Simulation summary

r2SCAN with spin–orbit coupling run on ThOSe in P4/nmm, holes (remark: The undoped crystal's own electrons and holes change the coefficient by 10 μV/K or more up to 10¹⁸ per cm³ at 900 K, and the second set's often at heavier doping and lower temperature too. Those values hang on the gap, and on giving electrons and holes the same relaxation time. r2SCAN usually makes a gap too narrow. HSE06 gives these bands a gap of 1.36 eV) finished: 900 K Seebeck coefficient when doped to 1e+18 carriers per cubic centimeter = 591 μV K⁻¹, 900 K Seebeck coefficient when doped to 1e+19 carriers per cubic centimeter = 409 μV K⁻¹, 900 K Seebeck coefficient when doped to 1e+20 carriers per cubic centimeter = 226 μV K⁻¹, 900 K Seebeck coefficient when doped to 1e+21 carriers per cubic centimeter = 85 μV K⁻¹
r2SCAN+rVV10 run on CdSnAsP in R3m finished: first moment of the normalized cadmium partial phonon density of states = 99 cm-1, first moment of the normalized tin partial phonon density of states = 127 cm-1, first moment of the normalized arsenic partial phonon density of states = 157 cm-1, first moment of the normalized phosphorus partial phonon density of states = 286 cm-1